Calculated properties

amorphous SiO2 with 4.1 OH per nm², N atom (in C2H8NSi; bonded to 2 C and Si; accepting an H bond from O) of the adsorbed product of the step O-SiH(NMe2)2* → O-SiH2(NMe2)* + MeN=CH2 (earlier: SiH(NMe2)3 binds at O-H and loses NMe2 as HNMe2), coverage 0.69 per nm² by PBEsol ΔSCF on r²SCAN+rVV10 geometries (remark: its lab check passed, but had no case like this; one small patch, and a learned potential made the glass; the surface is metastable, as it has a lower form; the product may have lower forms) → nitrogen 1s ionisation energy referred to the adsorbate-free surface's vacuum level after calibration against a single measured line 404.96 eV
β-Si3N4(0001) with 6.0 NH2 and 6.0 NH per nm², surface N atom (bonded to H and Si, and to Hf of the adsorbate; accepting an H bond from N; 0.1 Å above the adsorbate-free surface's top heavy atom) beside the adsorbed product of the step N-Hf(NH2)(NEtMe)2* + NH3 → N-Hf(NH2)2(NEtMe)* + HNEtMe (earlier: Hf(NEtMe)4 binds at N-H and loses NEtMe as HNEtMe, then NH3 replaces the grafted group's NEtMe with NH2, releasing HNEtMe), coverage 0.67 per nm² by PBEsol ΔSCF on r²SCAN+rVV10 geometries (remark: its lab check passed, but had no case like this; the product may have lower forms) → nitrogen 1s ionisation energy referred to the adsorbate-free surface's vacuum level after calibration against a single measured line 400.49 eV, binding energy offset of the nitrogen 1s photoemission peak from the substrate's own peak -0.06 eV
pristine tungsten (110) substrate, N atom (in C2H6N; bonded to 2 C, and to 2 W of the surface) of the adsorbed product of the step Hf(NMe2)4 → Hf(NMe2)3* + NMe2*, areal coverage of 0.88 per square nanometer by r²SCAN ΔSCF on r²SCAN+rVV10 geometries (remark: its lab check passed, but had no case like this; the product may have lower forms) → N 1s BE (vs. E$_{F}$, one-point calibration to experiment) 398.63 eV
pristine molybdenum (110) substrate, N atom (in C6H18N3Ti; bonded to 2 C and Ti) of the adsorbed product of the step Ti(NMe2)4 → Ti(NMe2)3* + NMe2*, areal coverage of 0.89 per square nanometer by PBEsol ΔSCF on r²SCAN+rVV10 geometries (remark: its lab check passed, but had no case like this; the product may have lower forms; the hole is probably overscreened in this small cell) → N 1s BE (vs. E$_{F}$, one-point calibration to experiment) 398.14 eV